{"formula": "C13H19NO3", "sg": "P2_1, no. 4", "xc": "r2SCAN+rVV10", "electron effective mass for density of states calculations [m_e]": 2.5, "N_C (300 K) [cm⁻³]": 1e+20, "energy distance from the lowest conduction band to the next [eV]": 0.53, "hole mass [m_e]": 11, "m*_DOS,h [m_e]": 10, "effective density of states in the valence band at 300 K [cm⁻³]": 8.1e+20}